DFT results

HSE06 gives Mg4RhAg in P4/mmm (at 1.5 GPa) a calculated energy gap of 0.00 eV.